NiPt2Ag [R-3m] / r2SCAN / energy of formation -0.09 eV/atom
Sc$_{3}$CrMn$_{8}$ [P1] / r2SCAN / resistivity times mean free path along worst axis 67.2 ×10⁻¹⁶ Ω m²
Sn$_{5}$AsTe$_{4}$ [I4] / r2SCAN+rVV10 / width of hyperbolic range 0.00 eV / mean interband ε2 from 800 to 2500 nm 18
Na$_{3}$VO$_{2}$S$_{2}$ [Pbca] / r2SCAN shifted to the HSE06 gap / refractive index at 589 nm (along a) 1.99 / refractive index at 589 nm (along b) 2.14 / refractive index at 589 nm (along c) 2.21